First-principles data

Formula	System	Theory	Remark	Result
uncoated GaN(10-10) substrate	ordered monolayer of the sulfonic acid C10H5F17O3S (R-SO3H → RSO3* + H*, R = 1H,1H,2H,2H-perfluorodecyl, H* on a surface anion), molecules packed at 2.03 per nm², 1 to a cell	rev-vdW-DF2	not checked against measurements	SAM formation energy per molecule vs the unfunctionalized surface and gas-phase precursor (negative if exothermic) -4.45 eV; ΔE_rxn per unit area (vs uncoated surface + gas, negative if exothermic) -9.0 eV/nm²
pristine Au(111)	ordered monolayer of the alcohol C4H10O (R-OH → RO* + ½ H2, R = butyl), molecules packed at 5.49 per nm², 2 to a cell	BEEF-vdW on rev-vdW-DF2 geometries	not checked against measurements; without the herringbone reconstruction	SAM formation energy per molecule vs the unfunctionalized surface and gas-phase precursor (negative if exothermic) 1.03 eV; surface work function prior to functionalisation 5.37 eV
uncoated TiN(100) substrate	ordered monolayer of the thiol C12H23F3S (R-SH → RS* + ½ H2, R = 12,12,12-trifluorododecyl), molecules packed at 3.74 per nm², 1 to a cell	BEEF-vdW on rev-vdW-DF2 geometries	not checked against measurements	SAM formation energy per molecule vs the unfunctionalized surface and gas-phase precursor (negative if exothermic) -1.37 eV; surface work function prior to functionalisation 3.15 eV
pristine Cu(110)	ordered monolayer of the amine C10H6F17N (R-NH2 → RNH2*, R = 1H,1H,2H,2H-perfluorodecyl), molecules packed at 3.72 per nm², 2 to a cell	BEEF-vdW on rev-vdW-DF2 geometries	not checked against measurements; a thicker slab binds a little more weakly	SAM formation energy per molecule vs the unfunctionalized surface and gas-phase precursor (negative if exothermic) -1.48 eV
uncoated NiAl(110) substrate	ordered monolayer of the carboxylic acid C7HF5O2 (R-COOH → RCOO* + ½ H2, R = pentafluorophenyl), molecules packed at 3.46 per nm², 2 to a cell	optB88-vdW on rev-vdW-DF2 geometries	not checked against measurements	SAM formation energy per molecule vs the unfunctionalized surface and gas-phase precursor (negative if exothermic) -2.23 eV
pristine Pt(111)	ordered monolayer of the phosphonic acid C18H39O3P (R-PO(OH)2 → RPO3* + H2, R = octadecyl), molecules packed at 5 per nm², 1 to a cell	rev-vdW-DF2	not checked against measurements	SAM formation energy per molecule vs the unfunctionalized surface and gas-phase precursor (negative if exothermic) -1.18 eV; ΔE_rxn per unit area (vs uncoated surface + gas, negative if exothermic) -5.9 eV/nm²; surface work function prior to functionalisation 5.99 eV
pristine Al(111)	ordered monolayer of the thiol C7H8S (R-SH → RS* + ½ H2, R = benzyl), molecules packed at 4.84 per nm², 2 to a cell	rev-vdW-DF2	not checked against measurements; a thicker slab binds a little more weakly	SAM formation energy per molecule vs the unfunctionalized surface and gas-phase precursor (negative if exothermic) -1.54 eV; ΔE_rxn per unit area (vs uncoated surface + gas, negative if exothermic) -7.5 eV/nm²
clean rutile SnO2(110) slab	ordered monolayer of the sulfonic acid C6H6O3S (R-SO3H → RSO3* + H*, R = phenyl, H* on a surface anion), molecules packed at 2.33 per nm², 1 to a cell	r2SCAN+rVV10 on rev-vdW-DF2 geometries	not checked against measurements; sensitive to the slab's thickness	SAM formation energy per molecule vs the unfunctionalized surface and gas-phase precursor (negative if exothermic) -3.66 eV
bare Ru(0001)	ordered monolayer of the alcohol C10H5F17O (R-OH → RO* + ½ H2, R = 1H,1H,2H,2H-perfluorodecyl), 2.65 molecules per nm², 1 per cell	r2SCAN+rVV10 on rev-vdW-DF2 geometries	not checked against measurements	SAM formation energy per molecule vs the unfunctionalized surface and gas-phase precursor (negative if exothermic) -1.74 eV; surface work function prior to functionalisation 5.18 eV
bare wurtzite ZnO(10-10)	ordered monolayer of the thiol C12H10S (R-SH → RS* + H*, R = biphenyl-4-yl, H* on a surface anion), molecules packed at 2.39 per nm², 2 to a cell	r2SCAN+rVV10 on rev-vdW-DF2 geometries	not checked against measurements	SAM formation energy per molecule vs the unfunctionalized surface and gas-phase precursor (negative if exothermic) -2.87 eV
uncoated AlN(10-10) substrate	ordered monolayer of the phosphonic acid C18H39O3P (R-PO(OH)2 → RPO3H* + H*, R = octadecyl, H* on a surface anion), molecules packed at 2.59 per nm², 2 to a cell	BEEF-vdW on rev-vdW-DF2 geometries	not checked against measurements; protons moved, so the layer isn't quite the equation's product	SAM formation energy per molecule vs the unfunctionalized surface and gas-phase precursor (negative if exothermic) -7.39 eV
pristine Ir(111)	ordered monolayer of the thiol C6H6S (R-SH → RS* + ½ H2, R = phenyl), molecules packed at 4.49 per nm², 2 to a cell	r2SCAN+rVV10 on rev-vdW-DF2 geometries	not checked against measurements; a thicker slab probably binds a little more strongly	SAM formation energy per molecule vs the unfunctionalized surface and gas-phase precursor (negative if exothermic) -1.92 eV
uncoated MgO(100) substrate	ordered monolayer of the carboxylic acid C7H6O2 (R-COOH → RCOO* + H*, R = phenyl, H* on a surface anion), molecules packed at 3.25 per nm², 2 to a cell	optB88-vdW on rev-vdW-DF2 geometries	not checked against measurements	SAM formation energy per molecule vs the unfunctionalized surface and gas-phase precursor (negative if exothermic) -1.92 eV
uncoated RuAl(110) substrate	ordered monolayer of the thiol C11H24S (R-SH → RS* + ½ H2, R = undecyl), molecules packed at 3.99 per nm², 1 to a cell	r2SCAN+rVV10 on rev-vdW-DF2 geometries	not checked against measurements; r2SCAN+rVV10's magnetism here may be an artefact	SAM formation energy per molecule vs the unfunctionalized surface and gas-phase precursor (negative if exothermic) -3.14 eV; surface work function prior to functionalisation 4.81 eV
hydroxylated α-Al2O3(1-102), with 4.1 terminal OH and 4.1 bridging OH per nm²	ordered monolayer of the silanetriol C6H8O3Si (O-H* + R-Si(OH)3 → O-Si(OH)2R* + H2O, R = phenyl), 4.11 molecules per nm², 2 per cell	r2SCAN+rVV10 on rev-vdW-DF2 geometries	not checked against measurements; the silanes aren't cross-linked; protons moved, so the layer isn't quite the equation's product	SAM formation energy per molecule vs the unfunctionalized surface and gas-phase precursor (negative if exothermic) -2.49 eV
bare monoclinic HfO2(-111)	ordered monolayer of the carboxylic acid C7H5F9O2 (R-COOH → RCOO* + H*, R = 1H,1H,2H,2H-perfluorohexyl, H* on a surface anion), 3.44 molecules per nm², 3 per cell	r2SCAN+rVV10 on rev-vdW-DF2 geometries	not checked against measurements	SAM formation energy per molecule vs the unfunctionalized surface and gas-phase precursor (negative if exothermic) -3.04 eV